First-principles data

Compound; Space group; System; Method; Remark; Substitution energy E_sub [eV]
WMoS3Te; P3m1; Cl substituting for S (site 1 of 3), 1 in 12; PET-MAD-S 1.6+D3(BJ) (machine-learned potential); -; 0.87
LuRu2Si2; I4/mmm; Ni-for-Si substitution (NiSi), 1/10 substitution; DFT (PBE); -; 2.36
BaCaSi4; P2/m; Rb-for-Ba substitution (RbBa), 1/4 substitution; DFT (PBE); -; 1.52
Zn2InAl3O8; Cm; Li-for-Zn substitution (LiZn) (site 2 of 2), 1/4 substitution; PBE+D3(BJ); doubtful: it includes the strain energy of another functional's geometry; 0.48
vacancy-ordered double perovskite cesium platinum iodide; -; Fe-for-Pt substitution (FePt), 1/4 substitution; PET-OMat-S (machine-learned potential); -; 0.70
Hf5C2N3; C2/m; O-for-N substitution (ON) (site 1 of 2), 1/9 substitution; MACE-MPA-0 (machine-learned potential); -; -1.50
Pt3SSe5; -; Sb-for-S substitution (SbS) in a sheet, 1/4 substitution; SevenNet-0 (machine-learned potential); -; -0.41
PdTeSe; P3m1; P-for-Se substitution (PSe), 1/9 substitution; PET-OMAD-S (machine-learned potential); -; 0.51
MgZnO2; R-3m; Ga-for-Zn substitution (GaZn), 1/8 substitution; DFT-LDA; doubtful: it includes the strain energy of another functional's geometry; 0.97
In2GaAlAs4; Pmm2; Sn substituting for Ga, 1 in 4; DFT (PBEsol); doubtful: it includes the strain energy of another functional's geometry; 1.07
Si4Ge3C; P-43m; P-for-Ge substitution (PGe), 1/12 substitution; DFT (PBE); -; -0.37
cinnabar-type cadmium telluride; -; As-for-Te substitution (AsTe), 1/12 substitution; DFT (PBE); doubtful; 1.18
ZrPCl; P3m1; S-for-Cl substitution (SCl), +2.4% (0001) epitaxial strain, dopant fraction 1/9; MACE-MPA-0 (machine-learned potential); doubtful: it includes the strain energy of another functional's geometry; 0.77
zinc-blende indium bismuthide; -; Cd-for-In substitution (CdIn), 1/16 substitution; DFT (PBEsol); doubtful; 0.16
HfZrSi2S2; P4mm; Ti substituting for Zr, 1 in 4; DFT (PBEsol); -; 0.87
monoclinic ZrO2; P21/c; H substituting for O (3-fold site), 1 in 16; SevenNet-l3i5 (machine-learned potential); -; 4.98
ThPd4Al8; C2/m; Ag-for-Pd substitution (AgPd), 1/8 substitution; DFT (PBEsol); -; 1.63
Li5Al4; C2/m; Ge substituting for Al (next to 3 Al and 11 Li), 1 in 32; DFT (PBE); -; -0.30
manganese sulfide; R-3m; Cd-for-Mn substitution (CdMn), 1/14 substitution; r2SCAN meta-GGA; doubtful: it includes the strain energy of another functional's geometry; 0.99
In2PSb; P-4m2; Sn-for-Sb substitution (SnSb), 1/8 substitution; PET-OMAD-S+D3(BJ) (machine-learned potential); -; 0.66
Li2CdPb; Fm-3m; In substituting for Cd, 1 in 8; PET-OMat-S (machine-learned potential); -; -0.02
BaInBO3F2; P-62c; Si-for-B substitution (SiB), 1/6 substitution; DFT (PBEsol); -; 1.37
hafnium silicate; Cmmm; Ga-for-Si substitution (GaSi), 1/4 substitution; DFT (PBEsol); -; 3.30
NbSi3C4; P3m1; P-for-C substitution (PC) (site 2 of 4), 1/16 substitution; PET-OMat-S (machine-learned potential); -; 0.17
GeSiO4; P-421m; Sb-for-Si substitution (SbSi), 1/4 substitution; PBE+D3; doubtful: it includes the strain energy of another functional's geometry; 6.85
rock-salt lead telluride; -; Bi-for-Pb substitution (BiPb), 1/16 substitution; DFT-LDA; doubtful: it includes the strain energy of another functional's geometry; 0.69
WMoS2Te2; P3m1; Sb-for-Te substitution (SbTe) (next to 3 Mo), 1/8 substitution; DFT-LDA; doubtful: it includes the strain energy of another functional's geometry; 0.91
Hf3Zr2N5; C2/m; Sn-for-Zr substitution (SnZr), 1/6 substitution; DFT (PBE); doubtful; 6.06
MgZn2O3; P-3m1; Al-for-Mg substitution (AlMg), +3% biaxial strain in the (0001) plane (cubic {111}), 1 in 4 substituted; RPBE; doubtful: it includes the strain energy of another functional's geometry; 1.07
Hf3ZrNb4N8; P-6m2; B substituting for N (next to 3 Hf and 3 Nb), 1 in 16; DFT (PBEsol); -; 2.16
NbMoS2Se2; P3m1; Sb-for-Mo substitution (SbMo), 1/4 substitution; RPBE; doubtful: it includes the strain energy of another functional's geometry; 3.94
TiNbAl6; P4/mmm; Cd-for-Al substitution (CdAl) (next to 8 Al and 4 Nb), 1/24 substitution; r2SCAN meta-GGA; -; 1.56